compound	space group	functional	calculated Eg (direct) [eV]
PNO	P32	GGA-PBEsol	5.556